Calculated properties

- CF adsorbate on a substrate-free MoS<sub>2</sub> monolayer, coverage 0.72 × 10¹⁴ cm⁻², molecular state: r²SCAN+rVV10 shortest bond from adsorbate C to surface S 1.85 Å, largest change in C-F bond length on adsorption 0.051 Å